| Formula | Symmetry | Case | Method | Remark | V/N [Å3/atom] |
|---|---|---|---|---|---|
| CdHgS2 | #26 | 1/1 superlattice | r2SCAN | - | 26 |
| Mg2SeTe | #123 | 3/3 superlattice | PBEsol | - | 24 |
| Fe4Sb2SeTe | #187 | 1/1 superlattice | MACE-MPA-0 (machine-learned potential) | - | 17 |
| Y2ScInN4 | R-3m | 2 + 2 superlattice | LDA | - | 13 |
| As2GaIn2Sb | #156 | - | PBEsol | - | 28 |
| GaIn2O6Sc | #164 | 2/2 superlattice | PBEsol | - | 12 |
| O4TiV | #65 | 1/1 superlattice | PET-OMat-S (machine-learned potential) | - | 11 |
| CoIrPt | #156 | - | LDA | not the ground state | 13 |